{"formula": "CaBiO3", "sg": "R3", "xc": "r2SCAN shifted to the HSE06 gap", "refractive index in the long-wavelength limit": 2.14, "high-frequency dielectric constant ε∞": 4.56, "refractive index n (λ = 589 nm)": 2.24, "birefringence in the long-wavelength limit": 0.036, "birefringence at a wavelength of 589 nm": 0.057, "Abbe value": 12}